compound	case	method	remark	mean internuclear distance r of the bonds taking part in the stretch [Å]	bond-parallel Cartesian force constant k_∥ between the two bonded atoms [eV/Å²]	assigned motion's contribution to the vibrational band [%]
a-SiO2 surface at a coverage of 4.1 OH/nm²	band of the Si-O stretch of OH bonded to Si (mixed with the bend of OH bonded to Si; motion of the slab's own bonds; the higher in wavenumber of 2 such; one mode per cell) at the reacting site after the step O-H* + O-SiMe2(NMe2)* → (O)2SiMe2* + HNMe2 (earlier: SiMe2(NMe2)2 binds at O-H and loses NMe2 as HNMe2), lateral cell size 1.5 nm²	r²SCAN+rVV10	one small patch, and a learned potential made the glass; the product may have lower forms	1.602	31.0	39